Calculated properties

Cu5Ag (1 1 0) in P4/mmm, d_slab = 3.7 Å; HSE06; work function 4.57 eV
AlIn2Zr3 (1 1 0) in P4/mmm, d_slab = 4.4 Å; PBEsol; work function 3.78 eV
RhRuTaGe, (100) film, ca. 8 Å thick, outermost rhodium exchanged for iridium; r2SCAN; work function 4.69 eV
AlGaSc4N2 (11-20) in P-6m2, d_slab = 8.0 Å; HSE06; work function 2.75 eV
ZnNb4Si (1 0 1) in P4/mcc, d_slab = 7.8 Å; r2SCAN; work function 4.02 eV
SnMgP, (10-11) film, thickness t ≈ 8 Å (ordered-cell indices), Pb substitution at the outermost Sn sites; SCAN+rVV10; work function 4.12 eV
Mn2CaSb2 (11-20) in P-3m1, d_slab = 4.2 Å; LDA (remark: not the ground state); work function 4.04 eV
Co2Sb3 in R-3c, (10-11) surface, 10.5 Å film; v2-sregTM; work function 4.63 eV